When the reaction Si-H* + MoO2Cl2 → Si-(MoO2Cl2·H)* on H/Si(110) (1 H on each first-layer Si) (A = 1.25 nm² per cell) is calculated with r2SCAN+rVV10, the H-Mo distance at the transition state (a bond that the reaction forms) is 1.87 Å, the O-Si distance at the transition state (a bond that the reaction forms) is 2.25 Å, the Si-H distance at the transition state (a bond that the reaction breaks) is 1.64 Å and the lower bound on the transition state's imaginary frequency is 189 cm-1.